First-principles data

When RbLiS2 [P3m1] is calculated with PBEsol (remark: without LO-TO splitting), the maximum zone-center phonon frequency (no LO-TO splitting) is 472 1/cm.